First-principles data

DFT-PBEsol gives Ba2SrLu4O9 [R32, #155] an alloy formation enthalpy from the R32 parent compounds Ba3Lu4O9 and Sr3Lu4O9 of 12.28 meV atom⁻¹.
DFT-PBEsol predicts that BaSr2Lu4O9 [R32] has an alloy formation enthalpy from the R32 parent compounds Ba3Lu4O9 and Sr3Lu4O9 of -5.192 meV atom⁻¹.